zinc-blende GaAs (F-43m), As on Ga's site next to Be on Ga's site, charge +1, atom: Ga with 4 As at 2.44 to 2.51 Å, 4.1 Å from the defect by r2SCAN ΔSCF (remark: such values missed their lab check, which had only other elements; one k-point can split like atoms by about 0.3 eV) -> change in gallium 2p binding energy from its perfect-crystal value 0.35 eV, initial-state term of ΔE$_{B}$(Ga 2p) (defective minus perfect crystal) 0.37 eV, final-state contribution to the Ga 2p core-level shift relative to the perfect crystal -0.02 eV
Ge(100)-2×1 with both atoms of every dimer capped by a single H, reaction Ge-H* + Ti(NMe2)4 → Ge-NMe2* + TiH(NMe2)3 (ligand's swap with surface hydrogen), slab model with a 1.28 nm² lateral cell by RPBE//r2SCAN+rVV10 (remark: not checked against measurements; a lower path may exist) -> activation energy from the adsorbed state 1.74 eV, E$_{TS}$ − E(separated reactants) 2.36 eV, back-reaction barrier (largest minimum-to-saddle climb) 0.21 eV, effective energy barrier including the desorption step (largest climb from any state to any later state) 2.36 eV
gaseous Mo2Cl10, from the P21/c crystal, 4 f.u. per primitive cell by r2SCAN on an unrelaxed geometry taken from a crystal -> energy of the broken-symmetry S = 0 state relative to the S = 1 state 0.0 kJ/mol, energy of S = 0 above S = 1 72 kJ mol⁻¹, energy of S = 2 above S = 1 170 kJ mol⁻¹, energy of S = 3 above S = 1 344 kJ mol⁻¹
alpha-quartz silica (P3$_{2}$21), (N$_\text{O}$ + Hf$_\text{Si}$) complex, charge +1, spin 1, about C1 symmetry, nucleus: O with 2 Si at 1.59 to 1.62 Å, 2.72 Å from the atom with the most spin by DD-PBE0 on HSE06 geometries -> a$_{iso}$(¹⁷O) -1.33 MHz, anisotropic ¹⁷O hyperfine coupling constant b (A∥ = a + 2b) -2.29 MHz, ¹⁷O nuclear quadrupole coupling e²Qq/h -5.38 MHz, Voronoi spin population of the atom 0.025 electrons
a-ZrO$_{2}$/a-Al$_{2}$O$_{3}$ stack, Zr atom (bonded to 6 O at 2.01 to 2.15 Å; 2.2 Å from the defect's centre; 4.7 Å into the amorphous ZrO2 from the other interface) at an O vacancy (charge +2; 5.5 Å into the amorphous ZrO2 from the interface) in a stack by r2SCAN ΔSCF on HSE06 geometries (remark: atoms' shifts narrowly missed their lab check; one small model of the interface; includes a wider rearrangement of the stack) -> Zr 3d CLS vs. mean BE inside defect-free a-ZrO$_{2}$ -0.02 eV
tetragonal (P42/nmc) phase of Hf$_{0.5}$Zr$_{0.5}$O$_{2}$ doped with Tm on 6.25% of cation sites, with 1.56% of the O sites vacant for charge compensation, σ = 0, single SQS configuration, Hf$_{15}$Zr$_{15}$Tm$_{2}$O$_{63}$ by r2SCAN+rVV10 -> mean net Bader charge of Tm 2.23 e, mean net Bader charge of Hf 2.73 e, mean net Bader charge of Zr 2.70 e, mean net Bader charge of O -1.36 e
clean Ir(111), Cl atom (bonded to 3 Ir of the surface) of the adsorbed product of the step MoCl5 → MoCl4* + Cl*, at a coverage of 0.98/nm² by r2SCAN+rVV10 (remark: the product may have lower forms) -> shortest adsorbate–surface Cl–Ir distance 2.49 Å, maximum Cl–Ir bond distance to the substrate 2.51 Å, vertical distance above the highest heavy atom of the adsorbate-free surface 1.9 Å
non-crystalline In–Ga–Zn oxide with [In]:[Ga]:[Zn] = 1:1:2, O atom (bonded to 1 In and 3 Zn; 2.92 Å from the defect) at an O vacancy with one H 4.3 Å away (charge -1; as H on metal; the missing O was bonded to 2 In and 2 Zn; the metals nearest to the vacant site are In at 1.7 Å, Zn at 1.9 Å, Zn at 2.0 Å, Zn at 2.6 Å and Zn at 3.3 Å) by DFT (r2SCAN) (remark: such values missed their lab check; a learned potential made the glass; it may ionize in a larger cell; metals trap two of the electrons, and in HSE06 such forms are almost never as stable as charge +1; includes a lasting rearrangement of the glass) -> ¹⁷O quadrupole coupling C_Q (eQV_zz/h) 1.24 MHz, asymmetry parameter of the nuclear quadrupole interaction 0.75
amorphous InGaZnO$_{4}$ slab bearing 6.9 OH per square nanometer of surface, band of the torsion of OH bonded to Ga (mixed with the bend of OH bonded to In and Zr; 2 modes per cell) at the reacting site after the step O-ZrCl3* + H2O → O-ZrCl2(OH)* + HCl (earlier: ZrCl4 binds at O-H and loses Cl as HCl), computational cell 1.2 nm² in area by DFT (PBEsol) (remark: such values missed their lab check in r2SCAN+rVV10; one small patch, and a learned potential made the glass; other bonds also changed, which the equation doesn't show; the product may have lower forms) -> intensity-weighted band center in the harmonic approximation 551 1/cm
HfZrO4 (Pc), Ti on Hf's site, net spin 0 μB at charge 0 and 1 μB at charge -1 by HISS (remark: such values missed their lab check) -> E$_{em}$ for electron capture at q = 0 (vertical, if radiative) 1.35 eV, vertical defect-to-conduction-band transition energy, initial charge -1 3.80 eV
cubic diamond (carbon), (Si$_\text{C}$ + N$_\text{C}$) complex, charge 0, spin 1/2, about Cs symmetry, nucleus: N with 2 C at 1.44 Å and 1 Si at 1.65 Å, part of the defect, 2.04 Å from the atom with the most spin by hybrid DFT (HSE06) -> principal component of A(¹⁴N) with the smallest absolute value 81.4 MHz, ¹⁴N HFC principal value A$_{ii}$ (second largest in magnitude) 81.6 MHz, ¹⁴N HFC tensor principal value of greatest magnitude 112 MHz, core contribution to A$_{iso}$(¹⁴N) -8.87 MHz
hydroxylated bixbyite In$_{2}$O$_{3}$(111) with 3.4 bridging OH/nm², reaction O-H* + Si2Cl6 → O-Si(SiCl3)Cl2* + HCl (first ligand exchange; SiCl3 = trichlorosilyl), slab model with a 1.78 nm² lateral cell by ωB97M-V//r2SCAN+rVV10 (remark: not checked against measurements; a more strongly bound state lies off this path) -> adsorption energy before reaction (negative if bound) -1.68 eV
w-aluminum nitride, (Mg$_\text{Al}$ + Ca$_\text{Al}$) complex, charge -1, spin 1/2, about Cs symmetry, nucleus: Ca with 5 N at 2.18 to 2.89 Å, part of the defect, 2.19 Å from the atom with the most spin by hybrid DFT (HSE06) -> quadrupole coupling constant e²qQ/h of ⁴³Ca -3.13 MHz, nuclear quadrupole coupling asymmetry η 0.64, Voronoi spin population of the atom 0.049 electrons, PAW-sphere s spin population of the atom 0.006 electrons, net p-electron spin within the atom's projector augmented-wave sphere 0.014 electrons, d-projected spin magnetization within the atom's PAW sphere 0.033 electrons
F⁻-induced Si-Ge bond rupture with NH$_{4}$⁺ present in the SiH$_{3}$-GeH$_{3}$ cluster model of SiGe in aqueous media, 3 extra explicit H2O, [preassociated etchant] = 1 M, associative mechanism by r2SCAN-D4/SMD//B3LYP-D4 (remark: this method missed its lab check) -> reactant-complex free energy at 25 °C, referenced to the free reactants 32.1 kJ mol⁻¹, Gibbs free energy change at 25 °C from the separated reactants to transition state 1 (Si-F bond-forming step) 67.3 kJ mol⁻¹, free energy of intermediate 1 (adduct) at 25 °C with respect to the separated reactants 48.6 kJ mol⁻¹, ΔG(IM2) relative to isolated reactants (bond cleaved, new group on central atom, T = 25 °C) 67.8 kJ mol⁻¹, G$_{rel}$ of intermediate 3 (bond cleaved, new substituent on the central atom, 25 °C, zero at isolated reactants) 70.2 kJ mol⁻¹, free energy of the H-transfer transition state TS4 relative to the isolated reactants at 25 °C 68.9 kJ mol⁻¹
non-crystalline In–Ga–Zn oxide with [In]:[Ga]:[Zn] = 1:3:2, Ga atom (neighbours O at 1.83, 1.83 and 1.94 Å; H at 1.55 Å; nearest metal Zn at 2.78 Å; 1.55 Å from the defect) at interstitial H (charge -1; as H on metal; nearest metals Ga at 1.6 Å, Zn at 2.3 Å, Zn at 2.4 Å, Ga at 2.7 Å and Zn at 3.1 Å) by LAK ΔSCF on r2SCAN geometries (remark: not checked against measurements; a learned potential made the glass; usually not the lowest form at this charge; without the cell's charged background, about 0.2 eV higher per unit of positive charge) -> Ga 2p core-level binding energy shift relative to the Ga average in the defect-free film -0.13 eV
ZrSiO4 (I41/amd), Al on Si's site, charge 0, spin 1/2, about Cs symmetry, nucleus: Zr with 8 O at 2.10 to 2.36 Å, 2.36 Å from the atom with the most spin by r2SCAN on HSE06 geometries (remark: a lower, rearranged state exists; the isotropic part is numerically unsure by about 3 MHz; the isotropic part lacks core polarization; in a test radical the isotropic part was over 25% off the all-electron value) -> isotropic hyperfine parameter a for zirconium-91 5.45 MHz